According to HSE06-D3(BJ)//r2SCAN+rVV10, the etch step (*CH2)2(*O)SiF + HCl(g) → (*CH2)2SiClF + *OH (HCl breaking the Si-O back bond; CH2 in place of two of the site's O neighbours) on α-cristobalite SiO2 cut along the (101) plane and hydroxylated to 4.9 Q³ Si–OH groups per nm² (periodic slab with a lateral area of 1.63 nm²) (remark: the saddle covers only a later part of the step; the saddle covers only part of the step) has a computed band gap of the thin slab at the transition state, including surface states of 5.88 eV. According to HSE06-D3(BJ)//r2SCAN+rVV10, the reaction Si2Cl6(g) → Si2Cl5* + Cl* (dissociative adsorption) at the two atoms of one dimer (bare Si and bare Si) on otherwise hydrogen-terminated Si(001)-2×1 surface (periodic cell with a 2.36 nm² cross section) (remark: its k-points omit Γ, so the gap may be too wide) has a computed thin-slab band gap with surface states for the starting surface of 1.55 eV, a position of the slab's highest filled level on the vacuum scale prior to the reaction step of -5.34 eV, an energy of the slab's lowest unoccupied state relative to the vacuum level before reaction of -3.79 eV, a computed thin-slab band gap including surface states at the transition state of 1.57 eV and a computed electronic gap of the thin slab model with its surface states after reaction and before any product desorbs of 2.39 eV. According to HSE06-D3(BJ)//r2SCAN+rVV10, the etch step (*Ge)GeH3 + H(g) → *Ge• + GeH4(g) (H• breaking the last Ge-Ge back bond; once the site has reacted with 2 H2) on Ge(111):H (1 H per top Ge) (periodic slab with a lateral area of 1.25 nm²) (remark: its k-points omit Γ, so the gap may be too wide) has a computed electronic band gap of the thin slab prior to the step, with surface states included of 1.88 eV, a vacuum-referenced highest occupied eigenvalue of the slab prior to the step of -4.92 eV and a slab LUMO energy vs. vacuum before the reaction step of -3.04 eV. According to HSE06-D3(BJ)//r2SCAN+rVV10, the etch step (*N)2(*NH)Zr(NH2) + HCl(g) → (*N)2(*NH)ZrCl + NH3(g) (HCl replacing NH2; Zr in place of the reacting Si atom; the site also has a dative bond to *NH) on β-Si3N4(0001) with 6.0 NH2 and 6.0 NH per nm² (1.50 nm² cell) (remark: the saddle covers only a later part of the step; the saddle may be that of another motion) has a computed band gap of the thin slab at the transition state, including surface states of 4.33 eV. According to r2SCAN+rVV10, the etch step *OH + *OH → *O + H2O(g) (H2O forming from OH and a neighbouring OH; once the site has reacted with 2 HCl) on (100) face of MgO with no preadsorbed species (periodic slab with a lateral area of 1.41 nm²) (remark: the initial surface may have a lower form) has a computed electronic band gap of the thin slab prior to the step, with surface states included of 3.91 eV.